Calculated properties

## bond cleavage in CH3OH* to yield CH3O* and H* on Ru(0001) with an acetylacetonate adlayer of 2.5 ligands nm⁻², 1.59 nm² cell, acac: acetylacetonate
RPBE//rev-vdW-DF2 results
remark: the reactant is unbound in this method, so this means little
Ea from the adsorbed reactant: 1.18 eV

## CH2C(N)NC* → CH2CN* + CN* on Al/Ru-terminated RuAl(110)
optB88-vdW//rev-vdW-DF2 results
remark: the same calculation in rev-vdW-DF2 missed its lab check
Ea from the adsorbed reactant: 0.88 eV

## reaction AlCl3* → AlCl2* + Cl* on Al-terminated θ-CuAl2(001) precovered with 2.2 hfac per nm², 1.83 nm² cell, hfac: hexafluoroacetylacetonate
r²SCAN+rVV10//rev-vdW-DF2 results
remark: the same calculation in rev-vdW-DF2 missed its lab check on clean surfaces' barriers; the layer rearranges into a lower form than its reference; the surface itself rearranges; counts from the reactant's rearranged layer; the search may have missed a lower arrangement of the layer
Ea from the adsorbed reactant: 0.55 eV

## the reaction MoHCp(CO)3* → MoH(CO)3* + (Cp)* on Mo(110) precovered with 9.1 CO per nm², 1.75 nm² cell
optB88-vdW//rev-vdW-DF2 results
remark: the same calculation in rev-vdW-DF2 missed its lab check on clean surfaces' barriers; only an estimate, as no saddle converged
Ea from the adsorbed reactant: 5.14 eV
transition-state energy referenced to the vapour-phase reactant: 1.16 eV

## *CH3CHCH → *CH2CHCH + *H over Ir(100)
RPBE//rev-vdW-DF2 results
Ea from the adsorbed reactant: 0.55 eV

## dissociation of adsorbed Hf(NH3)Br3 into adsorbed Hf(NH3)Br2 and Br on the Hf/N-terminated HfN(100) surface
rev-vdW-DF2 results
remark: this method missed its lab check
Ea from the adsorbed reactant: 0.32 eV

## the reaction PtO(cod)* → PtO* + cod* on Pt(111), cod: 1,5-cyclooctadiene
optB88-vdW//rev-vdW-DF2 results
remark: the same calculation in rev-vdW-DF2 missed its lab check; a much lower path may exist; DFT didn't follow the whole path
Ea from the adsorbed reactant: 1.77 eV

## CH2OH* dissociation into CH2* and OH* on Rh(100)
RPBE//rev-vdW-DF2 results
Ea from the adsorbed reactant: 0.82 eV

## the reaction SiH2I2* → SiHI2* + H* on Ni/Si-terminated NiSi(111) precovered with 1.9 (EtCp) per nm², 1.54 nm² cell
r²SCAN+rVV10//rev-vdW-DF2 results
remark: the same calculation in rev-vdW-DF2 missed its lab check on clean surfaces' barriers; the saddle has no imaginary mode on a rigid slab
Ea from the adsorbed reactant: 0.04 eV
reverse Ea relative to isolated adsorbed products: 1.18 eV
transition-state energy referenced to the vapour-phase reactant: -1.11 eV

## elementary step Cu(C2H5)* → Cu(C2H4)* + H* on the Al/Cu-terminated η2-CuAl(001) surface, with cell axes ordered b < c < a
RPBE//rev-vdW-DF2 results
remark: the barrier may be too low, as DFT didn't follow the whole path
Ea from the adsorbed reactant: 0.93 eV

## the reaction Al(C2H5)(CH3)* → Al(CH3)* + C2H5* on Al-terminated D023-ZrAl3(110)
r²SCAN+rVV10//rev-vdW-DF2 results
remark: the same calculation in rev-vdW-DF2 missed its lab check; the top lies below the separated reactants or products
Ea from the adsorbed reactant: -0.08 eV

## reaction Co(tmeda)Cl2* → Co(CH3N(CH3)CH2CHN(CH3)CH3)Cl2* + H* on Si-terminated CoSi2(111) precovered with 5.4 CH3 per nm², 1.49 nm² cell, tmeda: tetramethylethylenediamine
RPBE//rev-vdW-DF2 results
remark: the surface itself rearranges; only an estimate, as no saddle converged
Ea from the adsorbed reactant: 1.60 eV

## AlF2I* → AlFI* + F* on the Al-terminated NiAl(100) surface
r²SCAN+rVV10//rev-vdW-DF2 results
remark: the same calculation in rev-vdW-DF2 missed its lab check
Ea from the adsorbed reactant: 0.63 eV
transition-state energy referenced to the vapour-phase reactant: -2.53 eV

## CH3CH2CH2CH* → CH3CH2CH2C* + H* on the Al-terminated Ni2Al3(10-11) surface
rev-vdW-DF2 results
remark: this method missed its lab check
Ea from the adsorbed reactant: 1.33 eV

## reaction MoH2(cyclo[CCHCHCHCH])(Cp)* → MoH2(Cp)* + cyclo[CCHCHCHCH]* on Si-terminated hexagonal MoSi2(10-11)
optB88-vdW//rev-vdW-DF2 results
remark: the same calculation in rev-vdW-DF2 missed its lab check
Ea from the adsorbed reactant: 0.26 eV

## surface reaction Mo((CH3)3CN)2(NH2)* → Mo((CH3)3CN)2* + NH2* on β-Mo2N(001) with mixed Mo/N termination
rev-vdW-DF2 results
remark: this method missed its lab check; the program warned about an electronic state
Ea from the adsorbed reactant: 0.58 eV